{"compound": "adsorbate-free Ir(111) surface", "system": "ordered monolayer of the sulfonic acid C12H26O3S (R-SO3H → RSO3* + ½ H2, R = dodecyl), areal density 3.93 nm⁻², 1-molecule supercell", "method": "r2SCAN+rVV10 on rev-vdW-DF2 geometries", "remark": "not checked against measurements", "work function Φ of the uncoated substrate [eV]": 5.63}